At the PBE0-D3(BJ)//ωB97X-D3(BJ) level, the gas-phase ion-pair formation e⁻ + La(OMe) → La⁺ + OCH3⁻ + e⁻ (remark: not checked against measurements; an atom's spin-orbit lowering may be too small) shows a thermochemical threshold at 0 K of 8.85 eV.
According to scalar-relativistic CCSD(T), the Rh + W system (two neutral atoms in free space) (lowest state found, E(AB) − E(A) − E(B)) (remark: not checked against measurements; lacks spin-orbit coupling, which matters here) has an E_int at R = 1.8 Å of -1.888 eV.
At the harmonic transition-state theory on rev-vdW-DF2 level, the dissociation of adsorbed SiHI₂ into adsorbed SiHI and adsorbed I on the Si-terminated (021) surface of C49-TiSi₂ (indexed with a < c < b) (remark: this method missed its lab check on barriers; the saddle has no imaginary mode on a rigid slab; the surface itself rearranges) shows a log10 of the reverse rate coefficient in s⁻¹ per surface site at 300 °C, for unit coverages of the reacting species of 7.2.
According to optB88-vdW//rev-vdW-DF2, the reaction Rh(CH₂CHCH₂)* → Rh* + CH₂CHCH₂* on Al/Rh-terminated RhAl(110) (remark: the same calculation in rev-vdW-DF2 missed its lab check; DFT didn't follow the whole path) has an E_a from the adsorbed reactant of 1.02 eV.